At the r2SCAN level, tetragonal Sc2MgAg2Au2In (P-4m2, #115) shows a nearest-neighbour Mg–Au distance of 2.85 Å, a nearest-neighbour Sc–Au distance of 2.85 Å, a nearest-neighbour Sc–Ag distance of 2.88 Å and a nearest-neighbour Ag–In distance of 2.93 Å.